Task: estimate the rev-vdW-DF2 result for rhombohedral NaAcTi<sub>2</sub>O<sub>6</sub> in R3, #146.
Answer: net magnetic moment μ 0.0 μB/atom

Task: estimate the r²SCAN result for K3B6O10Cl in R3m.
Answer: net magnetic moment μ 0.0 μB/atom

Q: What does r2SCAN+rVV10 give for hexagonal K<sub>7</sub>NaSe<sub>3</sub> in P6<sub>3</sub>mc, #186?
A: The net magnetic moment μ is 0.0 μB/atom.

Task: estimate the r2SCAN+rVV10 result for hexagonal La<sub>5</sub>Sn<sub>3</sub>C in P6<sub>3</sub>/mcm, #193.
Answer: net magnetic moment μ 0.1 μB/atom